Calculated properties

An O atom (bonded to 1 In, 1 Ga and 1 Zn; 2.93 Å from the defect) at an O vacancy (charge +2; the missing O was bonded to 1 In, 2 Ga and 1 Zn; nearest metals Ga at 2.3 Å, In at 2.4 Å, Ga at 2.5 Å, Ga at 2.8 Å and Zn at 2.9 Å) in non-crystalline InGaZnO4 was studied in r2SCAN meta-GGA (remark: such values missed their lab check; a learned potential made the glass), where its quadrupole coupling C_Q of ¹⁷O equals 4.54 MHz and its field-gradient asymmetry η equals 0.66.